Task: estimate the HSE06 result for Ga2Se5 in No. 12.
Answer: theoretical direct band gap 2.08 eV

Task: estimate the r2SCAN result for the (010) surface of CaYMg6 in Amm2.
Answer: workfunction 3.28 eV

Task: estimate the r2SCAN result for the (100) surface of Co20Al3B6 in Fm-3m (slab: large).
Answer: DFT-r2SCAN CH3 adsorption energy -0.01 eV

Q: What does HSEsol give for Cl40PbTl24Zn7 in No. 119?
A: The theoretical band gap including spin-orbit coupling is 3.23 eV, the mass per unit volume is 5.80 g cm⁻³ and the formation energy ΔEcp relative to the most competing phases is 15 meV/atom.

Task: estimate the r2SCAN result for a neutral Th vacancy in Th2Pd2In in P4/mbm (Th-rich).
Answer: energy of formation 3.25 eV

Q: What does Slack's formula on r2SCAN+rVV10's elastic constants give for KN2P in No. 122?
A: The κL (Slack, 300 K) is 8.0 W/m-K.

Q: What does the study of a defect (r2SCAN, along one configuration coordinate) give for a C atom occupying an O lattice site (C_O) in Li5O5Ta in No. 12?
A: The FWHM of the defect emission band at 300 K is 0.70 eV and the Huang–Rhys parameter S of the defect center is 18.4.

Task: estimate the r2SCAN result for AlCu4Pr in No. 187.
Answer: mass per unit volume 7.31 g cm⁻³, formation energy ΔEcp relative to the most competing phases 71 meV/atom and total DOS at the Fermi energy 0.55 per eV per atom

Task: estimate the r2SCAN result for Ba2CoF20Zr3 in No. 1.
Answer: shear modulus 17 GPa and tensile modulus 45 GPa

Task: estimate the PBEsol result for PbMg7Hg8O16 in C2/m.
Answer: mass per unit volume 8.28 g cm⁻³ and formation energy ΔEcp relative to the most competing phases 25 meV/atom

Q: What does r2SCAN give for a dilute As impurity in C3Ta2Ti in No. 71?
A: The solution energy of As is 2.59 eV, the enthalpy of solution of As at saturation is 3.40 eV and the ΔV_rel(As) is 13.1 Å³.

Task: estimate the r2SCAN result for AgK in No. 166.
Answer: mass per unit volume 2.87 g cm⁻³, formation energy ΔEcp relative to the most competing phases 46 meV/atom, cohesive energy Ec 1.81 eV/atom and total DOS at the Fermi energy 0.32 per eV per atom